Simulation summary

* VF4 [P21/c]: r2SCANh max. atomic moment 0.75 μB, saturation magnetic polarisation Js 0.00 T, lowest energy among non-FM spin configurations, referenced to FM -10 meV per magnetic atom